DFT results

- Al$_{3}$BAs$_{4}$ [P3m1, No. 156], O replacing As ($\mathrm{O_{As}}$) (site 4 of 4), substituted fraction x = 1/16: PBEsol lattice parameter along the a axis 3.787 Å, lattice parameter c 12.65 Å, average distance from the impurity site to the 4 nearest atoms 2.049 Å, relative variation of the volume per atom -4.358 %
- SnNiCuAg [F$\bar{4}$3m, No. 216], (110) face, t$_{film}$ = 8.7 Å: PBEsol (remark: doubtful) average DOS within approximately ±0.2 eV of the Fermi level 0.481 states/eV per atom